PBE0-D3(BJ)//ωB97X-D3(BJ) predicts that gaseous MnCp(CO)(NCMe)⁻ (quartet, rearranged, anion of: (acetonitrile)(carbonyl)(cyclopentadienyl)manganese) (remark: a ground state's spin is unsure) has an electronic energy of the doublet relative to the quartet of 0.29 eV.

LAK on r2SCAN geometries predicts that a Ga atom (bonded to 4 O at 1.82 to 1.85 Å) (the lower in coupling of 2 such) in non-crystalline In–Ga–Zn oxide with [In]:[Ga]:[Zn] = 1:2:1 (defect-free quenched configuration #6) (remark: such values missed their lab check; a learned potential made the glass) has a ⁷¹Ga C_Q of 11.0 MHz.

harmonic transition-state theory on RPBE//rev-vdW-DF2 gives the reaction Rh(EtCp)(chd)* → Rh(chd)* + (EtCp)* on Rh(211) precovered with 11.2 H per nm² (1.78 nm² cell, chd: 1,3-cyclohexadiene) (remark: the saddle has no imaginary mode on a rigid slab; an earlier saddle may be higher; may be too fast, as any rise to the separated fragments isn't counted; the reactant is unbound in this method, so this means little) a base-10 logarithm of the forward reaction rate constant in s⁻¹ at 200 °C of 10.9, a base-10 logarithm of the forward reaction rate constant in s⁻¹ at 300 °C of 11.3 and a base-10 logarithm of the forward reaction rate constant in s⁻¹ at 400 °C of 11.6.

r2SCAN+rVV10 gives the band of the less bonded N-H stretch of hydrogen-bonded NH2 bonded to Hf and Si (one mode per cell) at the reacting site before the step N-H* + N-HfCl3* → (N)2HfCl2* + HCl (earlier: HfCl4 binds at N-H and loses Cl as HCl) on (0001) face of beta-Si3N4 carrying 6.0 NH2 sites and 6.0 NH sites per nm² (1.5 nm² per periodic cell) (remark: such values missed their lab check in r2SCAN+rVV10) a harmonic frequency of 3473 cm^-1 and a harmonic wavenumber with deuterium substituted for hydrogen of 2543 cm^-1.

PBEsol ΔSCF on r2SCAN+rVV10 geometries gives a C atom (bonded to 3 H and C; one of 4 alike) of intact adsorbed SiH2(NEt2)2 on bare Mo(110) (coverage 0.65 per nm²) (remark: its lab check passed, but had no case like this; at best metastable, as a reacted form is lower) an EB(C 1s) (EF = 0, calibrated to one experimental line) of 284.69 eV.

r2SCAN molecular dynamics gives the recoil ejection of O from the surface of rearranged form of fluorinated β-Ga2O3(010), with terminal F and bridging F (1.37 nm² slab at 0 K, O launched at 11.9 eV along the outward normal from 3.01 Å below the top atom, 4 bonds to substrate Ga, single run) a net upward shift of the oxygen atom 62.15 fs into the trajectory of 3.59 Å, a net upward shift of the oxygen atom 74.59 fs into the trajectory of 4.03 Å and a net upward shift of the oxygen atom 89.99 fs into the trajectory of 4.55 Å.

r2SCAN+rVV10 predicts that the reaction Si-N + H2 → Si-H + H-N of one molecule with one Si-N bond in amorphous Si4O5N2 (at one 1.73 Å bond picked as typical, with the attacked Si bonded to 2 O and 2 N, and the leaving N to 3 Si at angles of 131° and 131° to the bond) (remark: a learned potential made the glass; rough, as the saddle's unstable mode wasn't resolved; the attacked bond doesn't fully break; a higher saddle may lie on the way) has a zero-point energy correction to the transition-state energy relative to the free gas and the empty glass of 0.15 eV.

r2SCAN-D4//ωB97X-D3(BJ) gives the gas-phase protolysis Mo(CH2CHCH2)4 + N2H4 → Mo(CH2CHCH2)3(NH2NH) + CH3CHCH2 (remark: the same calculation in ωB97M-V missed its lab check on activation energies) a ΔH‡ (298 K, singlet path, vs. separated reactants) of 60.5 kJ mol⁻¹.

r2SCAN+rVV10 gives a P_Sb center in Al4Sb3As (P-43m) (ordered alloy) a Bader charge of the P atom in charge state 0 of -2.17 e.

r2SCAN on r2SCAN+rVV10 geometries gives an F atom (in a molecule with no bond to the surface; bonded to Cl) of intact adsorbed ClF3 on (101) surface of α-cristobalite SiO2 bearing 2.4 trimethylsiloxy and 2.4 OH groups per square nanometer (adsorbate coverage of 0.61 per nm²) (remark: one of several forms of this termination; at best metastable, as a reacted form is lower; less sure, as electrons probably drifted into a level that the hole pulls down; a charge-transfer final state, so the main line may lie higher) a net Bader charge of the core-ionized fluorine atom, core-hole charge included of 0.10 e and a change in adsorbate Bader electron population from the ground state to the core-hole state (overestimates electron transfer) of 0.57.

r2SCAN meta-GGA gives a Ga atom (bonded to 4 O; 3.64 Å from the defect) at an O vacancy holding two H (charge 0; as one H on metal and a hydroxyl; the missing O was bonded to 3 In; nearest metals In at 2.0 Å, In at 2.2 Å, In at 2.3 Å, Zn at 3.0 Å and In at 3.2 Å) in a-InGaZnO4 (remark: such values missed their lab check; a learned potential made the glass; includes a lasting rearrangement of the glass) a ⁷¹Ga C_Q of 24.1 MHz and a ηQ of 0.88.

r2SCAN molecular dynamics gives one impact of a neutral 50 eV Ar atom on hydroxylated monoclinic HfO2(-111) with 2.3 singly coordinated and 2.3 bridging OH per nm², after OH-for-Cl exchange at 3.1 per nm² (θ = 0°, aim point 0.1 Å from the topmost Hf atom, impact parameters 1.87 Å to O at the top and 0.10 Å to Hf at 1.0 Å below the top, T = 0 K, depth positive below the host's topmost atom and negative above) (remark: the pseudopotentials make the closest collision's repulsion too high; the total energy wasn't well conserved; one trajectory, not a mean) an increase in potential energy at t = 24.6 fs of 40.55 eV, an increase in potential energy at t = 33.2 fs of 3.99 eV, an increase in potential energy at t = 39.6 fs of 5.07 eV, an increase in potential energy at t = 45.9 fs of 6.38 eV, an increase in potential energy at t = 52.3 fs of 7.84 eV and an increase in potential energy at t = 92.9 fs of 18.21 eV.

PBEsol on HSE06 geometries predicts that an Al_C-Be_C pair in C (Fd-3m) (charge 0, spin 1/2, about Cs symmetry, nucleus: C with 3 C at 1.51 to 1.58 Å, 1 Be at 1.64 Å and 1 Al at 2.17 Å, 4.11 Å from the atom with the most spin) has an isotropic ¹³C hyperfine coupling constant of 7.99 MHz, a ¹³C anisotropic hyperfine parameter b (A∥ = a + 2b) of 4.82 MHz and a Voronoi spin population of the atom of 0.036 electrons.

HSE06-D3(BJ)//r2SCAN+rVV10 gives the reaction Ni* + 2 F* + 2 HCOOH(g) → Ni vacancy + Ni(HCOO)2(g) + 2 HF(g) at a top Ni atom (originally bonded to 5 F) on NiF2 surface with (110) orientation (1.20 nm² slab cell) (remark: r2SCAN+rVV10 missed its lab check on which materials etch; another spin state is close in energy) a net reaction energy per atom removed of 4.40 eV.

LAK on r2SCAN geometries predicts that an O atom (bonded to 1 Ga and 2 Zn; 3.41 Å from the defect) at interstitial H (charge +1; as a hydroxyl; nearest metals Zn at 2.5 Å, Zn at 2.5 Å, Zn at 2.6 Å, Zn at 2.8 Å and Zn at 2.9 Å) in gallium zinc oxide (amorphous, 1 Ga per 5 Zn) (remark: such values missed their lab check; a learned potential made the glass; includes a lasting rearrangement of the glass) has an oxygen-17 quadrupolar coupling C_Q of 3.73 MHz.

r2SCAN+rVV10 gives the reaction Si-C + H2 → Si-H + H-C of one molecule with one Si-C bond in a-SiCN:H (21 at.% H, Si46N32C26H28) (for one 1.9 Å bond chosen to give a low-energy product, with 2 N plus 2 C around the Si under attack and 3 Si around the leaving C, at 110° and 117° to the bond) (remark: the glass is a bond-switching model; this glass's gap and easiest reactions may be those of defects) a zero-point correction ΔE_ZPE for the intact molecule adjacent to the bond before reaction (vs. isolated molecule and pristine glass) of 0.19 eV.